Computed values

We ran r2SCAN with HSE06 band edges on a N dopant on an O site in lutetium pyrogermanate (Lu2Ge2O7) in P-1, triclinic (crystallographic site 2i, (x, y, z) = (0.04, 0.9, 0.64)) and found that its PL FWHM (300 K, electron capture, initial charge 0) is 0.74 eV. When a Se dopant on a S site in hafnium trisulfide (HfS3) in Cmcm, orthorhombic (8g site at (0.2, 0.91, 0.25)) is calculated with r2SCAN+rVV10 with HSE06 band edges, the full width at half maximum of the emission band at room temperature for hole capture at charge -2 is 0.39 eV.